Simulation summary

As₂Se₃ (C2/m) | PBE+D3(BJ) | hole eff. mass (directional harmonic avg.): 0.243 mₑ
GaScAl2O6 (R3) | PBEsol | hole eff. mass (directional harmonic avg.): 1.681 mₑ
scandium aluminum indium nitride Sc₆AlIn₃N₁₀ (Amm2) | r2SCAN | hole eff. mass (directional harmonic avg.): 0.550 mₑ | energy of mixing ΔE_mix (reference states: Sc₃In₂N₅ and Sc₃Al₂N₅, both in space group I4/mmm): 12.28 meV/atom
WSSe (P-3m1), sheet, 1 layer | PBE+D3(BJ) | hole eff. mass (directional harmonic avg.): 0.470 mₑ
Cs₃Rb₃Cl₃IBr₂ (Cmm2) | PBEsol (remark: doubtful) | hole eff. mass (directional harmonic avg.): 1.379 mₑ
Cs₂Au₂I₅Cl (I4mm) | r2SCAN | hole eff. mass (directional harmonic avg.): 0.155 mₑ
SnGe2Te2Se (P1) | LDA (remark: doubtful: the gap is so narrow that the bands may be inverted) | hole eff. mass (directional harmonic avg.): 0.086 mₑ
HfGeO₄ (Cmmm) | PW91 | hole eff. mass (directional harmonic avg.): 1.739 mₑ
magnesium titanium tin oxide Mg₂Ti₃SnO₁₀ (Cm) | r2SCAN (remark: doubtful) | hole eff. mass (directional harmonic avg.): 1.191 mₑ
CsScMoWO₈ (P3m1) | PBE (remark: doubtful) | hole eff. mass (directional harmonic avg.): 3.385 mₑ
rubidium aluminum gallium oxide Rb₄AlGa₃O₈ (P-4m2) | PBE (remark: doubtful) | hole eff. mass (directional harmonic avg.): 2.567 mₑ
GaAl₄As₂P₃ (P1) | PBEsol | hole eff. mass (directional harmonic avg.): 0.277 mₑ | energy of mixing ΔE_mix (reference states: GaAl₄As₅ and GaAl₄P₅, both in space group I-4): 5.032 meV/atom